Simulation summary

PdZnF6 [R-3] was studied in HISS, where its calculated electronic band gap equals 4.89 eV.